First-principles data

amorphous oxide of In and Zn in the atomic ratio 2:1, In atom (bonded to 6 O; to 5 O without the defect; 2.96 Å from the defect) at an O vacancy holding two H (charge +2; as one H on metal and a hydroxyl; the missing O was bonded to 2 In and 2 Zn; nearest metals Zn at 2.2 Å, In at 2.2 Å, Zn at 2.3 Å, In at 2.6 Å and In at 2.9 Å)
functional: LAK on r2SCAN geometries
remark: such values missed their lab check, which had only other elements; a learned potential made the glass; includes a lasting rearrangement of the glass
¹¹⁵In quadrupolar coupling constant C_Q: 378 MHz

InGaZnO₄ with an amorphous structure, O atom (bonded to 3 In and 1 Zn; to 2 In and 2 Zn without the defect; 2.92 Å from the defect) at an O vacancy with one H 4.2 Å away (charge -1; as H on metal; the missing O was bonded to 2 In, 1 Ga and 1 Zn; the metals nearest to the vacant site are In at 1.6 Å, In at 2.0 Å, Zn at 2.2 Å, Ga at 3.3 Å and Ga at 3.4 Å)
functional: HSE06 on r2SCAN geometries
remark: such values missed their lab check; a learned potential made the glass; metals trap two of the electrons, and in HSE06 such forms are almost never as stable as charge +1
¹⁷O quadrupole coupling constant (C_Q): -2.47 MHz

Ti₂AlN [P6₃/mmc], vacancy-assisted Au migration, substitutional on the Al site, paired with V_Al
functional: optB86b-vdW on r2SCAN geometries
remark: the same calculation in r2SCAN missed its lab check
Ea for diffusion at constant cv: 0.73 eV

TaN [P-62m], Br migration by the interstitial mechanism, at rest Br takes a site of N and pushes that atom out
functional: RPBE on rescaled r2SCAN geometries
remark: not checked against measurements; the small cell strains the interstitial, raising its energy; the small cell strains the saddle, raising its energy; a lower path may have been missed
3D migration energy barrier Em without zero-point correction: 4.34 eV
3D diffusion barrier with r2SCAN zero-point correction: 4.33 eV

gaseous BF2(NH3), name: amminedifluoroboron
functional: G0W0@ωB97X-D3(BJ)//ωB97X-D3(BJ)
remark: not checked against measurements
binding energy of occupied level 1 counted down from the HOMO, degenerate levels counted once: 7.0 eV
binding energy of occupied level 2 counted down from the HOMO, degenerate levels counted once: 14.0 eV
binding energy of occupied level 3 counted down from the HOMO, degenerate levels counted once: 14.0 eV
binding energy of occupied level 4 counted down from the HOMO, degenerate levels counted once: 14.4 eV
binding energy of occupied level 5 counted down from the HOMO, degenerate levels counted once: 15.2 eV
binding energy of occupied level 6 counted down from the HOMO, degenerate levels counted once: 15.8 eV

protonolysis reaction TaCl₅(g) + HBr(g) → TaBrCl₄(g) + HCl(g)
functional: transition-state theory with Eckart tunneling on ωB97M-V//ωB97X-D3(BJ)
remark: this method missed its lab check on rates
log10 of the per-collision reaction probability at 100 °C in the high-pressure limit: -6.8
log10 of the per-collision reaction probability at 200 °C in the high-pressure limit: -6.1
log10 of the per-collision reaction probability at 300 °C in the high-pressure limit: -5.7
log10 of the per-collision reaction probability at 400 °C in the high-pressure limit: -5.3

amorphous In-Ga-Zn-O (In:Ga:Zn = 1:3:6), Ga atom (bonded to 4 O at 1.85 to 1.92 Å), non-defective cell, melt-quench realization 6
functional: r²SCAN
remark: such values missed their lab check; a learned potential made the glass
⁷¹Ga quadrupolar coupling constant C_Q: 21.9 MHz
asymmetry parameter η of the electric field gradient tensor: 0.61

c-Si, Te–Sb complex (Te_Si–Sb_Si), charge-state-specific ground-state geometry
functional: HSE06
remark: the pair may not be bound
hydrostatic strain-induced shift in formation energy for charge state q = +2 at ΔV/V = -1.5%, with EF at the valence band maximum: 234 meV
hydrostatic strain-induced shift in formation energy for charge state q = +2 at ΔV/V = +1.5%, with EF at the valence band maximum: -229 meV
strain-induced change in formation energy of the defect in charge state +2 with the Fermi level at the valence band maximum, most favourable orientation, (001) biaxial strain of -2%: 559 meV
strain-induced change in formation energy of the defect in charge state +2 with the Fermi level at the valence band maximum, most favourable orientation, (001) biaxial strain of +2%: -72 meV
change in defect formation energy at -1% strain under uniaxial stress along [110] for charge state +2, most favorable orientation, Fermi level at the VBM: 221 meV
change in defect formation energy at +1% strain under uniaxial stress along [110] for charge state +2, most favorable orientation, Fermi level at the VBM: -34 meV

α-cristobalite SiO₂(101) with 4.9 NH₂ per nm², etch step (*O)2SiF2 + HCl(g) → (*O)SiClF2 + *OH (HCl breaking the Si-O back bond; once the site has reacted with 1 HF), 1.63 nm² surface cell
functional: r2SCAN+rVV10
remark: the surface is metastable, as it has a lower form
interatomic distance between the newly bonded Si and Cl atoms in the product: 2.06 Å
interatomic distance between the newly bonded O and H atoms in the product: 0.97 Å

tetragonal SrTiO3 [I4/mcm], Al on Ti's site next to F on O's site, charge +1, spin 1/2, on the O site with 4 Sr and 2 Ti at a mean 2.49 Å, about C1 symmetry, nucleus: O with 1 Al at 1.88 Å, 1 Ti at 1.90 Å and 3 Sr at 2.75 to 2.80 Å, 2.71 Å from the atom with the most spin
functional: r2SCAN on HSE06 geometries
remark: some of the distortion may be the host's own; in a test radical the isotropic part was over 25% off the all-electron value
¹⁷O A_iso: -3.18 MHz
A_dip(¹⁷O) (A∥ = A_iso + 2A_dip): -4.25 MHz

hafnon (HfSiO₄), Ti–Si complex (Ti_Hf–Si_Hf), charge +1, spin 1/2, about C1 symmetry, nucleus: O with 1 Si at 1.64 Å and 2 Hf at 2.14 to 2.24 Å, 2.54 Å from the atom with the most spin
functional: HSE06
¹⁷O A_iso: -16.5 MHz
A_dip(¹⁷O) (A∥ = A_iso + 2A_dip): -15.5 MHz
∫(ρ↑ − ρ↓) dV over the atom's Voronoi cell: 0.087 electrons
net s-electron spin within the atom's projector augmented-wave sphere: 0.003 electrons
l = 1 component of the spin population in the atom's PAW sphere: 0.078 electrons

zinc-blende SiGe, O–H complex (Oᵢ–Hᵢ), chemically ordered alloy, total spin moment of 1 μ_B in the 0 charge state and 0 μ_B in the -1 charge state
functional: DD-r2SCAN
remark: one charge is never the lowest (negative U)
(0/-) defect level above the top of the valence band: 0.44 eV
(0/-) defect level below the bottom of the conduction band: 0.66 eV